DFT results

tetragonal TaIr7 in P4/mmm, treated as non-magnetic by DFT (r2SCAN) -> mean atomic volume 15 A^3/atom
Ti2W in I4/mmm by DFT (r2SCAN) -> ρ_calc 9.30 g/cc, decomposition energy (negative if stable) 97 meV/atom, cohesive energy 5.72 eV/atom, total DOS at the Fermi energy 1.15 per eV per atom